PET-OMAD-S (machine-learned potential) predicts that ScHfZrAl3 [Imm2] has a formation energy of -0.43 eV per atom.